Formula & Symmetry & System & Theory & Remark & Result & measured \\
\hline
KTl(CN)4 & I41/a & - & HSE06 hybrid DFT & - & calculated lowest direct bandgap 7.28 eV & - \\
RbBr2Cl & Pmc21 & - & r²SCAN+rVV10 with independent particles and HSE06's gap, at long wavelengths & - & static birefringence Δn (IPA) 0.763; long-wavelength refractive index (IPA) 2.08 & - \\
rhombohedral RbIrS2 & R-3m, no. 166 & temperature: 300 & r2SCAN meta-GGA & - & Γ_4ph/Γ_total of heat-carrying phonons at 300 K (r2SCAN, BTE) 22 %; r2SCAN BTE mean free path Λ50 at 50% thermal conductivity accumulation at 300 K 33.8 nm & - \\
cubic LiSr4B3N6 & Im-3m, no. 229 & - & r²SCAN with independent particles and HSE06's gap, where absorption reaches 1 per μm & by direct transitions alone, 1.31 eV above the indirect gap & photon energy at which the absorption coefficient reaches 1 μm⁻¹ 4.52 eV & - \\
ThIr3B2 & P6/mmm & - & r²SCAN+rVV10 & - & maximum plasma energy ħω_p 7.49 eV; plasma frequency anisotropy ωp,max/ωp,mid 2.6 & - \\
cubic KMoO3 & Pm-3m, no. 221 & - & r2SCAN meta-GGA & the magnetic order is undecided & maximum atomic magnetic moment μ_max 0.08 μ_B; μ0M 0.03 T; magnitude of the spin polarisation of the Fermi-level density of states 4 %; energetic preference for ferromagnetism over the lowest-lying alternative ordering 0.0 meV per magnetic atom & - \\
hexagonal Ti3Ir2PdGa3 & P-62m, no. 189 & - & r2SCAN meta-GGA & - & frequency of the softest optical mode at the Brillouin-zone center 101 cm^-1; frequency of the highest optical mode at q = 0 neglecting LO–TO splitting 294 cm^-1 & - \\
Li2TlO(OH) & Amm2 & - & r2SCAN meta-GGA & - & conduction-band density of states effective mass 0.96 m₀; minimum directional electron effective mass 0.22 m₀; effective electron mass mn* in the direction of largest mass 3.23 m₀; splitting between the lowest and next conduction bands at the conduction band minimum 4.46 eV; hole DOS mass 2.04 m₀; mh* along the lightest direction 0.47 m₀ & - \\
rhombohedral Cd6Ga7Nb3O24 & R-3c, no. 167 & - & r2SCAN meta-GGA & - & theoretical density 6.25 g cm⁻³; E_hull (compound itself excluded from the hull) 22 meV/atom; cohesive energy (E_coh) 4.91 eV per atom & - \\
orthorhombic ordered Sr1.5Ca0.5TlN & Amm2, no. 38 & wavelength: 830, thickness: 10 & r²SCAN, from the optical spectrum & - & ωp,intra 2.76 eV & - \\
rhombohedral MgZr4C3 & R-3m, no. 166 & - & DFT (PBEsol) & - & electron-phonon resistivity at 300 K 27.7 uOhm cm & - \\
orthorhombic Na2SeO4 & Fddd, no. 70 & - & HSE06 hybrid DFT & - & calculated lowest direct bandgap 5.77 eV & - \\
tetragonal KNa2Ag2Cl5 & I4/mmm, no. 139 & - & r2SCAN meta-GGA & - & theoretical density 3.40 g cm⁻³; cohesive energy (E_coh) 3.03 eV per atom & - \\
wurtzstannite Cu2CdGeS4 & - & - & r²SCAN+rVV10 & - & total magnetic moment per atom 0.00 μB/atom & - \\
cubic ScHO & F-43m, no. 216 & - & r²SCAN+D4 & - & theoretical density 3.54 g cm⁻³; E_hull (compound itself excluded from the hull) 29 meV/atom & - \\
hexagonal Ca3O2(OH)2 & P6_3mc, no. 186 & - & r²SCAN+rVV10 & - & calculated band gap 4.77 eV & - \\
PbV2O6 & C2/m & - & r²SCAN+rVV10 & - & theoretical density 5.83 g cm⁻³; E_hull (compound itself excluded from the hull) 24 meV/atom; cohesive energy (E_coh) 5.66 eV per atom & PbV2O6 (Pnma): density = 5.88 g/cm³ \\
hexagonal InTi4N3 & P-6m2, no. 187 & - & r2SCAN meta-GGA & - & E_form -1.58 eV per atom & - \\
Rb2NbVO6 & C2/m & - & r2SCAN meta-GGA & - & total magnetic moment per atom 0.00 μB/atom & - \\
cubic ordered GaAs0.75P0.25 & P-43m, no. 215 & - & r²SCAN+rVV10 & - & maximum eigenvalue of the hole effective-mass tensor 0.37 m₀; vertical energy spacing from the valence band edge to the next band below 0.00 eV; minimum CB to CB+1 separation ΔE_min around the CBM 0.16 eV; smallest separation ΔE_min to the next band for near-edge hole states 0.00 eV; magnitude of the exchange splitting of the conduction band edge 0.00 eV; energy separation between the VBM and the opposite-spin valence band edge 0.00 eV & - \\
trigonal Pb3I2Cl4 & P-3m1, no. 164 & - & r²SCAN, of the electrons alone, at long wavelengths & - & birefringence δ 0.158; optical index n 2.167 & - \\
rhombohedral Bi4PdSe6 & R-3m, no. 166 & - & rev-vdW-DF2 & - & E_form -0.31 eV per atom & - \\
triclinic (HF)3(NF3) & P1, no. 1 & - & r²SCAN+rVV10 & - & theoretical density 2.04 g cm⁻³; cohesive energy (E_coh) 2.92 eV per atom & - \\
LiAg(CO3)2 & P-1 & - & r²SCAN+D4 & - & total magnetic moment per atom 0.00 μB/atom & - \\